Simulation summary

1. cyclo[C(CC)CHCHCCHCH]* → cyclo[C(CC)CCHCCHCH]* + H* on Ru(10-11): r²SCAN+rVV10//rev-vdW-DF2 (remark: the same calculation in rev-vdW-DF2 missed its lab check) activation barrier from the adsorbed reactant 0.82 eV
2. reaction Mo(CH2CHCH2)(Cp)* → Mo(Cp)* + CH2CHCH2* on Mo(110): optB88-vdW//rev-vdW-DF2 (remark: the same calculation in rev-vdW-DF2 missed its lab check) activation barrier from the adsorbed reactant 0.49 eV
3. the reaction Rh(CH2CHCHCH2)(Cp)* → Rh(CH2CHCCH2)(Cp)* + H* on Rh(211): r²SCAN+rVV10//rev-vdW-DF2 (remark: the same calculation in rev-vdW-DF2 missed its lab check; the slab's lower magnetic state isn't used) activation barrier from the adsorbed reactant 1.00 eV, energy of the transition state relative to the gas-phase reactant -3.38 eV
4. the reaction Ir(MeCp)* → Ir(cyclo[C(CH2)CHCHCHCH])* + H* on Ir(111): optB88-vdW//rev-vdW-DF2 (remark: the same calculation in rev-vdW-DF2 missed its lab check; the barrier may be too low, as DFT didn't follow the whole path) activation barrier from the adsorbed reactant 0.98 eV